Q: What does r²SCAN+rVV10 give for one niobium atom on an unsupported 1H-WSe2 monolayer with two neighbouring selenium vacancies on the upper side (transition state for permeation through the layer) (remark: the top is a crossing of two electronic states)?
A: The z (mid-plane of the sheet = 0) is -2.50 Å, the net atomic charge of Nb from Bader analysis is 1.12 e, the distance of closest approach between Nb and Se atoms is 2.40 Å, the distance of closest approach between Nb and W atoms is 2.56 Å and the structural deformation energy of the sheet is 2.93 eV.

Q: What does r²SCAN+rVV10 give for the reaction O-H* + SiH2Cl2 → O-SiH2Cl* + HCl (first ligand exchange) on In2O3(111) (bixbyite, hydroxylated, 3.4 bridging OH per nm²) (simulation box cross-sectional area: 1.78 nm2) (remark: other bonds change too)?
A: The newly formed Si–O bond distance in the final state is 1.57 Å.

Q: What does LAK on r²SCAN geometries give for a Ga atom (bonded to 4 O; 2.97 Å from the defect) at an O vacancy holding two H (charge 0; as two H on metals; the missing O was bonded to 4 In; nearest metals In at 2.2 Å, In at 2.2 Å, In at 2.3 Å, In at 2.4 Å and Ga at 3.7 Å) in a-InGaO (In:Ga = 2:1) (remark: such values missed their lab check; a learned potential made the glass)?
A: The ⁷¹Ga NMR quadrupolar coupling parameter C_Q is 14.1 MHz.

Q: What does RPBE//rev-vdW-DF2 give for the reaction Co(cyclo[C(CHCH3)CHCHCHCH])* → Co* + cyclo[C(CHCH3)CHCHCHCH]* on Co/Si-terminated CoSi2(110) (remark: this method puts whole depositions too far uphill; the surface itself rearranges)?
A: The reaction energy at infinite separation of the adsorbed species is -0.42 eV.

Task: estimate the PBEsol ΔSCF on r²SCAN+rVV10 geometries result for a C atom (bonded to 3 H and C) of intact adsorbed EtOH on monoclinic HfO2(001) after amination, with bridge-bonded NH2 at 3.8 nm⁻² and bridge-bonded OH at 3.8 nm⁻² (0.95 nm⁻² coverage) (remark: its lab check passed, but had no case like this; the surface is metastable, as it has a lower form).
Answer: BE(C 1s) relative to E_vac of the surface prior to adsorption (single-line experimental calibration) 290.41 eV

Task: estimate the DD-r²SCAN result for Ti incorporated on the Si sublattice in sinoite (disilicon dinitride oxide) (M_tot = 1 μ_B at q = -1, M_tot = 2 μ_B at q = -2) (remark: one charge is never the lowest (negative U); such values missed their lab check).
Answer: ΔE_rel at q = -1, initial geometry q = -2 1.00 eV, Huang–Rhys factor in charge state -1, starting from the geometry of charge state -2 17, effective phonon energy at charge -1, -1/-2 configuration coordinate 49 meV, ΔE_rel at q = -2, initial geometry q = -1 0.93 eV, Huang–Rhys factor in charge state -2, starting from the geometry of charge state -1 17 and effective phonon energy at charge -2, -1/-2 configuration coordinate 44 meV

Task: estimate the B3LYP-D4/C-PCM result for the fourth transition state in the aqueous cleavage of the Si-N bond of Si(NH2)F2-N(SiH3)2 (a cluster model of silicon nitride) by OH⁻ with N(CH3)4⁺ (3 further explicit waters, etchant at 1 mol/L, its parts already together, associative path; at this point: Si-N breaks).
Answer: distance between the central Si and the leaving N 2.549 Å and imag. freq. (abs. value) 91 cm^-1

Q: What does LAK on r²SCAN geometries give for an O atom (bonded to 3 Ga; 3.16 Å from the defect) at an O vacancy with two H 3.5 and 4.1 Å away (charge 0; as two H on metals; the missing O was bonded to 1 In and 2 Ga; the metals nearest to the vacant site are Ga at 2.0 Å, In at 2.0 Å, Ga at 2.3 Å, In at 3.0 Å and In at 3.5 Å) in a-InGaO (In:Ga = 1:2) (remark: such values missed their lab check; a learned potential made the glass)?
A: The ¹⁷O NMR quadrupolar coupling parameter C_Q is 3.50 MHz.

Task: estimate the HSE06 on r²SCAN geometries result for an In atom (bonded to 6 O; 3.86 Å from the defect) at interstitial H (charge -1; as a hydroxyl; nearest metals Zn at 2.5 Å, Zn at 2.6 Å, Zn at 2.6 Å, In at 2.7 Å and In at 2.7 Å) in a-InZnO (In:Zn = 1:2) (remark: such values missed their lab check, which had only other elements; a learned potential made the glass; it may ionize in a larger cell; metals trap two of the electrons, and in HSE06 such forms are almost never as stable as charge +1; includes a lasting rearrangement of the glass).
Answer: indium-115 quadrupolar coupling C_Q 120 MHz

Task: estimate the PBEsol result for a single Ag adatom on the bare anatase TiO2(101) surface (remark: the same calculation in r2SCAN+rVV10 missed its lab check on metal adatoms).
Answer: ΔE_ads from the free atom (negative = exothermic) -1.162 eV

Task: estimate the r²SCAN ΔSCF on HSE06 geometries result for an O atom (bonded to 2 Si at 1.63 Å with an angle of 122°; 4.3 Å from the defect's centre; 3.1 Å into the amorphous SiO2 from the interface at the Si face (0001) of 4H-SiC) at an O vacancy (charge 0; 5.4 Å into the amorphous SiO2 from the interface at the C face (000-1) of 4H-SiC) in a stack of nitrided SiO2 on the (0001) and (000-1) faces of 4H-SiC (remark: atoms' shifts narrowly missed their lab check; one small model of the interface).
Answer: O 1s core-level shift with respect to the mean binding energy in the interior of a-SiO2 without the defect -0.84 eV

Task: estimate the r²SCAN result for N incorporated on the O sublattice complexed with N incorporated on the O sublattice in rutile germanium dioxide [P42/mnm] (charge -1, C1 symmetry, local vibrational mode: the 2nd highest of 2, mainly a stretch of Ge-N) (remark: its lab check passed, but had no case like this; may lie within the host's longitudinal optical band).
Answer: ¹⁴N → ¹⁵N isotope shift of the harmonic frequency with both defect N atoms substituted -19.5 cm^-1 and change in harmonic vibrational frequency on ¹⁸O labelling of a neighbouring ¹⁶O atom -7.6 cm^-1